Calculated properties

At the HISS level, the Vac_O–Vac_O center in monoclinic HfO2 (O sites: CN = 4 to Hf, d_avg = 2.20 Å, and CN = 4 to Hf, d_avg = 2.20 Å, M = 0 μB (q = 0), 1 μB (q = -1), metastable at q = 0) (remark: the host also self-traps holes; such values missed their lab check) shows an emission bandwidth at 0 K for hole capture by a center of charge -1 of 0.45 eV. At the HISS level, the H_i–O_i center in beta-Ga2O3 in C2/m (overall spin moment 1 μB when the defect charge is 0, 0 μB when it is -1, metastable arrangement when it is -1) (remark: one charge is never the lowest (negative U); the host also self-traps holes; such values missed their lab check) shows an emission bandwidth at 0 K for hole capture by a center of charge -1 of 0.54 eV. According to DD-r2SCAN, Al on Si's site next to Si on C's site in 4H-SiC in P63mc (on the quasi-cubic site of C and the quasi-cubic site of Si, net spin 0 μB at charge +1 and 1 μB at charge 0) (remark: such values missed their lab check) has a full width at half maximum of the emission band at 0 K for electron capture at charge +1 of 0.37 eV. According to DFT-r2SCAN, S on C's site next to a vacancy of C in C in Fd-3m (net spin 1 μB at charge -1 and 0 μB at charge -2) (remark: such values missed their lab check) has an emission bandwidth at 0 K for hole capture by a center of charge -2 of 0.29 eV.